DFT results

When Ni₂CaAs₂ [P4/nmm] (-4.5% (001) biaxial strain) is calculated with PBEsol, the average volume per atom is 15.3 A^3/atom. We ran vdW-DF2 on Nb₃WSe₈ [P6̄m2] and found that its average volume per atom is 24.8 A^3/atom.